## SnMg8 [I4/mmm]
DFT-r2SCAN results
ε2 at 0.5 eV excluding the intraband (Drude) term: 118
ε2 at 0.75 eV excluding the intraband (Drude) term: 80
ε2 at 1 eV excluding the intraband (Drude) term: 51
ε2 at 1.25 eV excluding the intraband (Drude) term: 41
ε2 at 1.5 eV excluding the intraband (Drude) term: 32
ε2 at 2 eV excluding the intraband (Drude) term: 15

## AuAgLa4N [Cmcm]
DFT-r2SCAN results
mean La Bader volume: 25.4 Å³
mean Ag Bader volume: 38.2 Å³
mean Au Bader volume: 39.9 Å³
mean N Bader volume: 15.1 Å³

## YAsSe4 [P-1]
r2SCAN+rVV10 results
formation energy from the elements: -0.89 eV per atom

## Pd14RhMn [Amm2]
DFT-r2SCAN results
mean Mn Bader volume: 10.6 Å³
mean Rh Bader volume: 15.4 Å³
mean Pd Bader volume: 15.2 Å³